DFT results

When a surface Zn atom (bonded to 3 O, and to N of the adsorbate; level with the adsorbate-free surface's top heavy atom; one of 2 alike) beside the adsorbed product of the step Zr(NMe2)4 → Zr(NMe2)3* + NMe2* on bare wurtzite ZnO(10-10) (coverage 0.75 per nm²) is calculated with PBEsol ΔSCF on r²SCAN+rVV10 geometries (remark: its lab check passed, but had no case like this; the product may have lower forms), the ΔEB(Zn 2p3/2) relative to the substrate line is 0.50 eV.